Calculated properties

## a-SiO<sub>2</sub> (4.1 OH/nm²), band of the rock of CH3 bonded to N (mixed with the rock of CH3 bonded to C; rock of CH2 bonded to C and N; the higher in wavenumber of 2 such; one mode per cell) at the reacting site after the step (O)2Hf(NEtMe)2* + H2O → (O)2Hf(NEtMe)(OH)* + HNEtMe (earlier: Hf(NEtMe)4 binds at O-H and loses NEtMe as HNEtMe, then the grafted group loses NEtMe as HNEtMe to another O-H), simulation cell of 1.5 nm²
PBEsol results
remark: not checked against measurements; one small patch, and a learned potential made the glass; the product may have lower forms
integrated IR absorption intensity per cell, polarised along the surface normal: 0.1 km/mol

## bare silicon (001) surface with a 2×1 reconstruction, band of the antisymmetric stretch of H bonded to Ge and Si (one mode per cell) at the reacting site after the step Ge2H6(g) → Ge2H5* + H* (at neighbouring atoms of two dimers in one row (bare Si and bare Ge)), simulation cell of 2.4 nm²
r²SCAN+rVV10 results
remark: not checked against measurements; the product may have lower forms
integrated IR absorption intensity per cell, polarised along the surface normal: 200 km/mol

## amorphous Si3N4 with 4.3 NH2 and 4.3 NH per nm², band of the bend of NH bonded to two Si (mixed with the antisymmetric Si-N stretch of NH bonded to two Si; the higher in wavenumber of 2 such; one mode per cell) at the reacting site before the step N-H* + Hf(NMe2)4 → N-Hf(NMe2)3* + HNMe2, 1.2 nm² cell
PBEsol results
remark: not checked against measurements; one small patch, and a learned potential made the glass; rough, from few k-points
sum of the two in-plane components of the infrared intensity per cell: 720 km/mol

## a-InGaZnO<sub>4</sub> (6.9 OH/nm²), band of the bend of OH bonded to Ga and In (the higher in wavenumber of 2 such; one mode per cell) at the reacting site before the step O-H* + O-MoO2Cl* → (O)2MoO2* + HCl (earlier: MoO2Cl2 binds at O-H and loses Cl as HCl), simulation cell of 1.2 nm²
PBEsol results
remark: not checked against measurements; one small patch, and a learned potential made the glass
integrated IR absorption intensity per cell, polarised along the surface normal: 0.2 km/mol